{"compound": "(10-11)-oriented hexagonal Ag2Pd3Y3 surface", "space_group": "P6_3/mcm, #193", "system": "d_slab = 6.6 Å", "method": "DFT-PBEsol", "mean distance to the closest neighbouring atom [angstrom]": 2.736, "geometric slab thickness excluding atomic radii [angstrom]": 6.258, "minimum nearest-neighbour distance [angstrom]": 2.653}
{"compound": "(111)-oriented cubic HoIn3 surface", "space_group": "Pm-3m, #221", "system": "d_slab = 5.3 Å", "method": "DFT-PBEsol", "mean distance to the closest neighbouring atom [angstrom]": 3.041, "geometric slab thickness excluding atomic radii [angstrom]": 2.795, "minimum nearest-neighbour distance [angstrom]": 3.018}
{"compound": "InGaN2", "space_group": "Pmc21", "system": "(010) surface, 11.6 Å film", "method": "hybrid DFT (HSE06)", "mean distance to the closest neighbouring atom [angstrom]": 1.980, "geometric slab thickness excluding atomic radii [angstrom]": 9.318, "minimum nearest-neighbour distance [angstrom]": 1.928}
{"compound": "(100)-oriented tetragonal O2V surface", "space_group": "I4/m, #87", "system": "d_slab = 10.0 Å", "method": "DFT (r2SCAN)", "mean distance to the closest neighbouring atom [angstrom]": 1.824, "geometric slab thickness excluding atomic radii [angstrom]": 9.410, "minimum nearest-neighbour distance [angstrom]": 1.725}
{"compound": "(110)-oriented tetragonal BaGeP2 surface", "space_group": "I-42d, #122", "system": "d_slab = 5.1 Å", "method": "hybrid DFT (HSE06)", "mean distance to the closest neighbouring atom [angstrom]": 2.458, "geometric slab thickness excluding atomic radii [angstrom]": 3.425, "minimum nearest-neighbour distance [angstrom]": 2.170}
{"compound": "(11-20)-oriented trigonal AlCNSi surface", "space_group": "P3m1, #156", "system": "d_slab = 10.8 Å", "method": "hybrid DFT (HSE06)", "mean distance to the closest neighbouring atom [angstrom]": 1.804, "geometric slab thickness excluding atomic radii [angstrom]": 9.310, "minimum nearest-neighbour distance [angstrom]": 1.671}
{"compound": "Cu5Ge", "space_group": "C2/m", "system": "(100) surface, 7.6 Å film", "method": "DFT (r2SCAN)", "mean distance to the closest neighbouring atom [angstrom]": 2.432, "geometric slab thickness excluding atomic radii [angstrom]": 6.096, "minimum nearest-neighbour distance [angstrom]": 2.409}
{"compound": "(101)-oriented tetragonal Cu4Ni surface", "space_group": "I4/mmm, #139", "system": "d_slab = 7.4 Å", "method": "DFT (r2SCAN)", "mean distance to the closest neighbouring atom [angstrom]": 2.444, "geometric slab thickness excluding atomic radii [angstrom]": 6.782, "minimum nearest-neighbour distance [angstrom]": 2.430}
{"compound": "gamma-MnO2", "space_group": "C2/m", "system": "(001) surface, 15.0 Å film", "method": "hybrid DFT (HSE06)", "remark": "not the ground state", "mean distance to the closest neighbouring atom [angstrom]": 1.853, "geometric slab thickness excluding atomic radii [angstrom]": 15.07, "minimum nearest-neighbour distance [angstrom]": 1.801}
{"compound": "(10-11)-oriented rhombohedral Mo2V2W surface", "space_group": "R-3m, #166", "system": "d_slab = 3.6 Å", "method": "DFT (r2SCAN)", "mean distance to the closest neighbouring atom [angstrom]": 2.313, "geometric slab thickness excluding atomic radii [angstrom]": 2.483, "minimum nearest-neighbour distance [angstrom]": 2.246}
{"compound": "(11-20)-oriented 2H-AlP surface", "system": "d_slab = 3.9 Å", "method": "DFT (r2SCAN)", "mean distance to the closest neighbouring atom [angstrom]": 2.286, "geometric slab thickness excluding atomic radii [angstrom]": 2.223, "minimum nearest-neighbour distance [angstrom]": 2.286}
{"compound": "(110)-oriented tetragonal IrMo surface", "space_group": "P4/mmm, #123", "system": "d_slab = 9.7 Å", "method": "DFT (r2SCAN)", "mean distance to the closest neighbouring atom [angstrom]": 2.672, "geometric slab thickness excluding atomic radii [angstrom]": 7.614, "minimum nearest-neighbour distance [angstrom]": 2.639}